DFT (PBEsol) gives diffusion of the O vacancy along the (120) twin boundary in monoclinic HfO2 (charge +2) (remark: the same calculation in r2SCAN missed its lab check; no finite-size charge correction) a diffusion barrier along [001] of 0.82 eV, an in-plane diffusion barrier normal to [001] of 1.04 eV and a migration barrier along the easiest direction, referenced to bulk of 0.05 eV.
optB86b-vdW on r²SCAN geometries gives Cd migration by the vacancy mechanism in Ni2Al3 (P-3m1) (on Al's site, paired with a vacancy of Al) (remark: not checked against measurements; an upper bound; activation energies built on it missed their lab check) a barrier to migration parallel to the (001) plane of 0.99 eV, an upper bound on the barrier to 3D long-range migration, E$_m$ of 1.47 eV and a peak energy of the highest impurity–vacancy exchange step, measured from the most strongly bound impurity–vacancy pair of 0.57 eV.
HSE06 hybrid DFT gives the O interstitial near the interfaces of a HfO$_2$/SiO$_2$/Si(001) gate stack (1.9 Å into the amorphous HfO2 from interface 2, the first interface of SiO2 with HfO2, bonded to 2 Hf + 1 O at charge 0, bonded to 3 Hf at charge -2) (remark: one site in one model) a net magnetic moment (spin only) in charge state -2 of 0.00 Bohr magnetons, a nearest-neighbor distance of the O atom, to Hf, charge state -2 of 2.056 angstrom and an IAO atomic charge of O for the defect in charge state -2 of -0.79 e.
PBEsol on rescaled r²SCAN geometries gives a free-standing [0001] NW (diameter 0.63 nm) of trigonal Al$_3$Pd$_2$ (P$\bar{3}$m1) (10 atoms per unit cell, composition Al$_6$Pd$_4$) (remark: this method missed its lab check on elements' work functions; counted from a Fermi level inside its gap) a Φ of 4.40 eV.
RPBE on r²SCAN geometries gives Cu incorporated on the Ti sublattice in orthorhombic TiSi (Pnma) (chemical-potential range limited by precipitation of the pure elements or by vacancies forming spontaneously, without other compounds as competing phases) (remark: not checked against measurements) a defect formation energy of dissolved Cu, Ti-rich chemical potentials, bulk Cu reference of 2.76 eV and a defect formation energy of dissolved Cu, Si-rich chemical potentials, bulk Cu reference of 1.29 eV.
rev-vdW-DF2 predicts that AlCp(CH$_3$CH(CH$_2$)CH$_3$)2(ad) → Al(CH$_3$CH(CH$_2$)CH$_3$)2(ad) + Cp(ad) on RhAl(110) (Al/Rh-terminated) (remark: this method missed its lab check; an adsorbate's ring lies on the surface, and has nearly left its metal; no saddle was found on the path) has an E$_{max}$(proposed path) − E(adsorbed reactant) of 0.00 eV.
r²SCAN molecular dynamics predicts that the recoil ejection of SiCl from the surface of 2×1 reconstructed Si$_{0.5}$Ge$_{0.5}$(100) surface, each dimer atom bearing one H, with Cl substituted for H at a density of 0.8 per square nanometre (recoil: 8.045 eV to whole SiCl, direction: outward normal, Si-Ge bonds to surface: 3, depth of group's Si below highest atom: 1.94 Å, cell: 1.22 nm², temperature: 0 K, one trajectory) has a max. displacement in the slab as the SiCl group gets clear of 1.15 angstrom.
r²SCAN+rVV10 gives initially clean Ir(100) after adsorption of 20.4 Cl atoms per nm² (surface area of 1.18 nm² per cell) (remark: a rebuilt layer, which a real surface needn't reach; r2SCAN+rVV10's magnetism here may be an artefact) a mean Bader charge on the unmodified surface, lifted Ir bonded to 6 added Cl of -0.06 e and a final mean Bader charge on lifted surface Ir with 6 bonds to added Cl of 1.17 e.
DD-PBE0 on r²SCAN geometries predicts that an added Ti atom in a-SiCN:H (H content 21 at.%) (E$_F$ at midgap) (remark: not checked against measurements; the glass is a bond-switching model; no lower charge was tried; the guest binds to a flaw of the glass in some cells) has a ground-state charge state of 0.00 e.
G0W0@ωB97X-D3(BJ)//ωB97X-D3(BJ) predicts that gaseous FeOBr (name: bromooxoiron) (remark: not checked against measurements) has a binding energy of occupied level 1, counted from the highest, with levels of like energy grouped of 10.7 eV, a binding energy of occupied level 2, counted from the highest, with levels of like energy grouped of 10.8 eV, a binding energy of occupied level 3, counted from the highest, with levels of like energy grouped of 11.6 eV, a binding energy of occupied level 4, counted from the highest, with levels of like energy grouped of 11.7 eV, a binding energy of occupied level 5, counted from the highest, with levels of like energy grouped of 12.0 eV and a binding energy of occupied level 6, counted from the highest, with levels of like energy grouped of 12.1 eV.
BEEF-vdW on rev-vdW-DF2 geometries gives an ordered monolayer of the phosphonic acid C8H19O3P (R-PO(OH)2 → RPO3H* + ½ H2, R = octyl) on clean ZrN(100) (3.18 × 10¹⁴ molecules/cm², 1 per cell) (remark: not checked against measurements) an energy change per molecule on reaction of the gas with the uncoated surface (negative if energy is released) of -4.07 eV and a work function of the surface without the monolayer of 2.71 eV.
RPBE ΔSCF on r²SCAN+rVV10 geometries gives a C atom (bonded to 3 H and N; one of 3 alike) of intact adsorbed AlH3(NMe3) on Mo(110) (clean surface) (coverage = 0.89/nm2) (remark: its lab check passed, but had no case like this; at best metastable, as a reacted form is lower; the hole is probably overscreened in this small cell; a charge-transfer final state, so the main line may lie higher) a binding energy of the C 1s photoemission line (zero at the Fermi level, calibrated using one measured line) of 287.45 eV.
r²SCAN on r²SCAN+rVV10 geometries predicts that a surface Al atom (bonded to F and 3 N; 1.7 Å below the adsorbate-free surface's top heavy atom) beside intact adsorbed HBr on AlN(0001) slab with three F adatoms per four first-layer Al atoms (coverage = 1.00/nm2) (remark: the slab has an unscreened polarization field; at best metastable, as a reacted form is lower; a bond of the surface opens) has a ground-state q$_{Bader}$(Al) of 2.43 e and a Bader charge of Al with the core hole (hole charge included) of 2.78 e.
r²SCAN + one-dimensional multiphonon theory with HSE06 coupling predicts that Ge incorporated on the La sublattice in hexagonal La$_2$O$_3$ (μ$_{tot}$(q = +1) = 0 μB, μ$_{tot}$(q = 0) = 1 μB) (remark: one charge is never the lowest (negative U); from an extrapolated curve; other routes probably dominate; such values missed their lab check badly, and real capture can be far faster) has an electron capture cross section by direct multiphonon emission at 300 K for the defect in charge state +1 of 3.7e-16 cm².
RPBE+D4 gives Zr at the coherent interface of Cu(111) with two sheets of h-BN (one solute atom per 0.66 nm², matched at 1:1 surface cells, rotated by 0°, BN strained by 0.7% and 0.7%) (remark: not checked against measurements; an idealized interface, with no sites tried inside the BN) a minimum segregation energy over all sites, relative to a substitutional site in bulk Cu (negative if bound) of -0.85 eV.
r2SCAN meta-GGA gives In at an Nb site in a-NbN (averaged over sites) (remark: not checked against measurements; a learned potential made the glass) an energy of substitution with In and Nb chemical potentials taken from the bulk elements of 3.29 eV.
ωB97M-V//ωB97X-D3(BJ) gives gaseous ScCl2(AsH3) (name: (arsine)dichloroscandium) (remark: not checked against measurements) an adiabatic electron affinity for forming the anion as weakly bound fragments of 0.99 eV.
r2SCAN meta-GGA predicts that an O atom (bonded to 4 Zn at 1.93 to 2.28 Å) in amorphous ternary oxide containing indium and zinc in a mole ratio of 1 to 5 (pristine, quenched model 4) (remark: such values missed their lab check; a learned potential made the glass) has a ¹⁷O quadrupolar coupling constant C_Q of 0.92 MHz and an asymmetry parameter η of the electric field gradient tensor of 0.75.
LAK on r²SCAN geometries gives an O atom (bonded to 1 In, 1 Ga and 1 Zn; 3.99 Å from the defect) at interstitial H (charge -1; as H on metal; nearest metals Zn at 1.7 Å, In at 1.9 Å, Zn at 2.9 Å, Zn at 3.4 Å and Ga at 3.5 Å) in amorphous multicomponent oxide with In, Ga and Zn cations in a mole ratio of 2:1:3 (remark: such values missed their lab check; a learned potential made the glass; usually not the lowest form at this charge; includes a lasting rearrangement of the glass) a ¹⁷O quadrupolar coupling constant C_Q of 4.23 MHz.
r²SCAN on HSE06 geometries gives the complex formed by F incorporated on the O sublattice and Y incorporated on the Zr sublattice in monoclinic ZrO$_2$ (charge -1, spin 1/2, on the O site with 3 Zr at a mean 2.09 Å, about C1 symmetry, nucleus: Zr with 7 O at 2.08 to 2.26 Å, 3.24 Å from the atom with the most spin) a ∫(ρ↑ − ρ↓) dV over the atom's Voronoi cell of 0.159 electrons.
HISS predicts that interstitial H near the interface of amorphous Al2O3 on ZnO(11-20) (on the a-Al$_2$O$_3$ side, 1.9 Å from interface 1, bonds: 1 O at charge +1, 1 Al at charge -1) (remark: one site in one model; the same calculation in HSE06 missed its lab check) has an effective correlation energy U_eff at charge state 0 of -3.89 eV.
LDA on r²SCAN+rVV10 geometries gives a shorted capacitor of tetragonal (P4mm) PbZr0.5Ti0.5O3 (001) between Ag(001) electrodes (16 cation planes thick, ending in (Zr,Ti)O2 below and PbO above, ordered alloy, fcc Ag strained to fit the film, single domain, polarized toward the top interface) (remark: the same calculation in HSE06 missed its lab check; sensitive to the k-mesh) an electron barrier height for polarization directed away from the interface of 1.70 eV, a Φ$_n$ (P pointing toward the interface) of 1.02 eV, a Schottky barrier for holes Φ$_{Bp}$ (P away from the contact) of 0.65 eV and a p-type Schottky barrier with polarisation pointing towards the interface of 1.33 eV.
rev-vdW-DF2 predicts that the elementary step AlH(CH$_3$)$_2$* → Al(CH$_3$)$_2$* + H* on the Al/Cu-terminated θ-CuAl$_2$(101) surface (remark: this method missed its lab check; it probably has a faster way to split) has an energy barrier for the surface reaction from the adsorbed initial state of 0.13 eV and an E$_{TS}$ relative to the gas-phase reactant of -1.24 eV.
ωB97X-D3(BJ) predicts that the reactant complex of the gas-phase oxidative addition MoHCp(CO)2 + SiH2Cl2 → MoH(SiH2Cl)CpCl(CO)2 (multiplicity: singlet) has an interatomic distance R(Si-Cl) for the bond cleaved during the reaction of 2.09 angstrom, a Mayer bond order of the reaction's scissile Si–Cl bond of 1.08, a molybdenum–silicon distance for the bond that the reaction forms of 2.46 angstrom, a Mayer bond index of the Mo-Si bond that the reaction creates of 0.74, a molybdenum–chlorine distance for the bond that the reaction forms of 3.76 angstrom and a Mayer bond index of the Mo-Cl bond that the reaction creates of 0.04.
HSE06 hybrid DFT gives the complex formed by P incorporated on the Si sublattice and a Si antisite on the Hf site in tetragonal HfSiO$_4$ (I4$_1$/amd) (charge 0, spin 1/2, about C1 symmetry, nucleus: O with 1 Si at 1.59 Å and 1 Hf at 2.07 Å, 2.33 Å from the atom with the most spin) a site-projected net spin of p character (PAW sphere) of 0.020 electrons.
r²SCAN+rVV10 predicts that wurtzite AlN with Hf on 6.25% of the cation sites and compensating vacancies on 2.08% of the cation sites ((0001) film at 0% biaxial strain, one quasi-random Al44Hf3N48 cell, uniform polarization reversal through the layered hexagonal structure) (remark: this method missed its lab check; real films switch at far lower fields) has an intrinsic coercive field for forward switching, from the steepest slope of the energy path of 29.7 MV/cm and an intrinsic coercive field from max. dE/dP along the path, backward switching of 29.7 MV/cm.
ωB97M-V/C-PCM//B3LYP-D4 predicts that the aqueous oxidation of the Si-Si bond of SiH(NH2)2-SiH3 (a cluster model of silicon-rich nitride) by HO2⁻ (3 extra explicit H2O, [etchant] = 1 M, multistep oxidation pathway) (remark: this method missed its lab check; probably overstates the barrier, as another protonated group would leave first) has a ΔG‡ at 25 °C (maximum rise in G from the reactants or any prior on- or off-path minimum) of 28.8 kJ mol⁻¹ and a log10 of the reaction rate per bond in 1/s from the Eyring equation at 25 °C with 1 M etchant of 7.7.
DD-PBE0 on HSE06 geometries gives the complex formed by a Si antisite on the N site and Ti incorporated on the Si sublattice in beta-Si$_3$N$_4$ (charge +3, spin 1, on the N site with 3 Si at a mean 1.74 Å, about Cs symmetry, nucleus: Si with 4 N at 1.70 to 1.76 Å, 2.8 Å from the atom with the most spin) a ∫(ρ↑ − ρ↓) dV over the atom's Voronoi cell of 0.009 electrons.
PBE0-D3(BJ)/SMD//B3LYP-D4 predicts that HF$_2$⁻-induced rupture of the Ge–Ge bond in the model germanium cluster GeH$_2$(OH)-GeH$_3$ in water with NH$_4$⁺ present (1 M pre-complexed etchant, +3 explicit H2O, associative route, alternative to the lowest route found) (remark: this method missed its lab check; rough, as a constrained structure stands in for a saddle; ωB97M-V's barriers for Ge and SiGe are far above those from measured etch rates) has a Δ‡G at 25 °C (greatest increase from the reactants or any preceding local minimum) of 132.9 kJ mol⁻¹.
r2SCAN meta-GGA gives cubic AlAs (F$\bar{4}$3m) (under (111)[$\bar{1}$$\bar{1}$2] shear, all other stress components relaxed) (remark: past the first instability in r2SCAN) a stored elastic energy under 31.5% shear deformation of 307.3 meV per atom and a stored elastic energy under 35% shear deformation of 369.2 meV per atom.
rev-vdW-DF2 gives solid Fe(C7H8BO2)(C5H5) (C7H8BO2 has SMILES c1cc[c-](B2OCCO2)c1) (molecular crystal, space group P212121, 4 formula units per primitive cell) (remark: this method missed its lab check on differences between like compounds) a ZPE correction to the sublimation energy of -4.2 kJ mol⁻¹.
LAK on r²SCAN geometries predicts that an H atom (neighbours Ga at 1.71 Å (which has 4 O), Ga at 1.76 Å (4 O); nearest O at 2.31 and 2.44 Å) at interstitial H (charge -1; as H on metal; nearest metals Ga at 1.7 Å, Ga at 1.8 Å, Ga at 2.7 Å, Ga at 3.2 Å and Ga at 3.2 Å) in amorphous In-Ga oxide (In:Ga = 1:5) (remark: such values missed their lab check, which had only other elements; a learned potential made the glass; usually not the lowest form at this charge) has a ²H QCC (C_Q) of -0.044 MHz and an asymmetry parameter η of the electric field gradient tensor of 0.82.